First-principles data

DFT-r2SCAN gives Mg3CoAl3Ge2 (P-62m) an electric field gradient V_zz at Mg of -1.08 ×10²¹ V/m², an asymmetry parameter of the electric field gradient at Mg of 0.44, a magnitude of C_Q(Mg) of 5.19 MHz, a highest pure quadrupole resonance frequency of magnesium of 1.50 MHz, an electric field gradient V_zz at Co of 4.86 ×10²¹ V/m² and an asymmetry parameter of the electric field gradient at Co of 0.00.
r²SCAN+U gives Ca3LaFe4O12 (Pm) an electric field gradient V_zz at La of -7.17 ×10²¹ V/m², an asymmetry parameter of the electric field gradient at La of 0.83, a magnitude of C_Q(La) of 35.7 MHz and a highest pure quadrupole resonance frequency of lanthanum of 7.08 MHz.